DFT results

Sr6HfO8 (Fm-3m) was studied in an optimally tuned hybrid (PBE-based, with a spin-orbit correction), where its theoretical E<sub>g</sub>^dir − E<sub>g</sub> (optimally tuned hybrid) equals 0.00 eV.
GaAlSb2 (I-42d) was studied in an optimally tuned hybrid (PBE-based), where its tuned percentage of short-range HF exchange equals 27.2 % and its spread of the Wannier function used for tuning equals 4.01 Å².
Experiment gives SnS (cubic, P213) an optical gap of 1.51 eV (film, Cu-doped, chemical bath deposited). Within HSE06, π-SnS (P213) is found to have a theoretical direct gap E<sub>g</sub>^dir of 1.98 eV.
Within LDA, L12 YAl3 (Pm-3m) is found to have a theoretical E<sub>g</sub> of 0.0 eV.
Within r2SCAN, the (100) face of TaNi<sub>5</sub>PtTe<sub>2</sub> (C2/m) is found to have an adsorption energy of the undissociated H<sub>2</sub>O molecule with the r²SCAN meta-GGA of -0.16 eV.
Cs2Pb2O3 (I41/a) was studied in HSE06, where its theoretical E<sub>g</sub> equals 3.3 eV.
Within HSE06, SrAg2SiS4 (I222) is found to have a position of the strongest Raman peak above 50 cm⁻¹ (HSE06) of 400 cm-1, a dS/dΩ of the strongest Raman line with ω > 50 cm⁻¹ (HSE06) of 515.4 10⁻⁹ per cm and steradian, a sum of HSE06 scattering efficiencies of all Raman peaks above 50 cm⁻¹ excluding longitudinal optical phonons of 993.2 10⁻⁹ per cm and steradian, a strongest-peak-to-total Raman area ratio A<sub>peak</sub>/A<sub>total</sub> (HSE06) of 52 % and a highest Γ-point phonon frequency without LO–TO splitting (HSE06) of 523 cm-1.
Within r2SCAN+U, BaNdFeO4 (Pnma) (remark: 4f moments left out) is found to have a total magnetic moment per atom of 0.0 μB per atom.
Y<sub>4</sub>ON<sub>3</sub> (P4/mmm) was studied in r2SCAN, where its specific surface energy of the easiest face in its most favourable termination equals 1.08 J/m² and its work function of the most stable termination of the lowest-energy surface equals 2.86 eV.
OsSi<sub>2</sub>P<sub>4</sub> (Cm) (elements: metals) was studied in r2SCAN, where its formation energy E<sub>f</sub> of the most favorable swap defect between two different elements equals 3.20 eV.
Within r2SCAN, Sr<sub>2</sub>InN (Cmcm) is found to have a bulk modulus of 39 GPa.
Within r2SCAN, HoCu4Al (#65) (remark: 4f moments left out) is found to have a total magnetic moment per atom of 0.0 μB per atom.
Within HSEsol, Ba<sub>24</sub>IrSb<sub>7</sub>(BO<sub>3</sub>)<sub>8</sub> (P-3m1) is found to have a total magnetic moment per atom of 0.0 μB per atom.
Co4SiSb2 (P63/mmc) was studied in r2SCAN, where its bulk modulus equals 143 GPa.
Within r2SCAN+rVV10, Cs<sub>2</sub>SiSb<sub>2</sub> (Ibam) is found to have a mass per unit volume of 4.23 g/cm^3, a formation energy ΔE<sub>cp</sub> relative to the most competing phases of 42 meV per atom and a cohesive energy per atom of 2.84 eV atom⁻¹.
UZr<sub>2</sub>C<sub>3</sub> (P-3m1) was studied in r2SCAN, where its shear modulus G equals 132 GPa and its Young modulus equals 326 GPa.
Within r2SCAN, MgMnIrSn (F-43m) is found to have a total magnetic moment per atom of 1.0 μB per atom.
In the lab, Mg2As2O7 (thortveitite type, C2/m) shows a density of 3.982 g/cm³ (directly measured density). magnesium pyroarsenate (P2<sub>1</sub>/c) was studied in r2SCAN, where its mass per unit volume equals 3.88 g/cm^3, its formation energy ΔE<sub>cp</sub> relative to the most competing phases equals -7 meV per atom and its cohesive energy per atom equals 4.69 eV atom⁻¹.
In experiments on B2O3 (amorphous), the density is 1.85 g/cm³ (glass). In experiments on B2O3 (phase not stated), the cohesive energy is 3145.7 kJ/mol (298 K, enthalpy of atomisation at 298.15 K). B2O3 (R-3c) was studied in r2SCAN, where its mass per unit volume equals 2.27 g/cm^3, its formation energy ΔE<sub>cp</sub> relative to the most competing phases equals 38 meV per atom and its cohesive energy per atom equals 6.69 eV atom⁻¹.
Within r2SCAN, Ta<sub>5</sub>Ag (C2/m) is found to have a mass per unit volume of 15.61 g/cm^3, a formation energy ΔE<sub>cp</sub> relative to the most competing phases of 34 meV per atom, a cohesive energy per atom of 7.08 eV atom⁻¹ and a DOS at the Fermi level of 1.04 per eV per atom.
Sr<sub>2</sub>Ca<sub>3</sub>Si<sub>2</sub>N<sub>6</sub> (C2/m) was studied in r2SCAN, where its high-frequency dielectric constant ε<sub>∞</sub> (r2SCAN) equals 4.84.
Within r2SCAN, the (011) surface of Na2W2O7 (Cmce) is found to have an E<sub>surf</sub> of 0.5 J/m².
RhIn<sub>2</sub> (P4/mmm) was studied in r2SCAN, where its total magnetic moment per atom equals 0.0 μB per atom.
Within an optimally tuned hybrid with spin-orbit coupling, Li<sub>4</sub>CuGa<sub>2</sub>AsS<sub>8</sub> (P-42m) is found to have a theoretical E<sub>g</sub> of 2.4 eV.
Within r2SCAN, the (11-20) face of CaCu5-type YCu<sub>5</sub> (P6/mmm) is found to have a work function φ of 4.0 eV.
LuAcS<sub>3</sub> (Pnma) was studied in HSE06, where its theoretical E<sub>g</sub> equals 3.5 eV.
Within RPBE, the (11-20) surface of Pt6InGa5 (P-62m) (slab: large) is found to have an E<sub>ad</sub> of H using RPBE of -0.20 eV.
The (010) surface of Li4Sr4Sb3As (Pm) was studied in r2SCAN+rVV10, where its E<sub>surf</sub> equals 0.9 J/m².
Within r2SCAN+rVV10, MgCd3S4 (Pmn21) is found to have a total magnetic moment per atom of 0.0 μB per atom.
Within r2SCAN, Mg<sub>2</sub>Pt<sub>4</sub>Si (P4/mmm) is found to have a bulk modulus of 171 GPa.
Within r2SCAN+rVV10, silicon diiodide (P6<sub>3</sub>/m) is found to have a shear modulus G of 3 GPa and a Young modulus of 8 GPa.
BiAl5Si2Te4 (C2/m) was studied in r2SCAN+D4, where its mass per unit volume equals 4.24 g/cm^3 and its formation energy ΔE<sub>cp</sub> relative to the most competing phases equals 54 meV per atom.